Simulation summary

SnPb4Se4Te in Cm, No. 8, neutral native Sn interstitial, periodic cell with 30 atoms / HSE06 / calculated highest occupied to lowest unoccupied eigenvalue gap 0.073 eV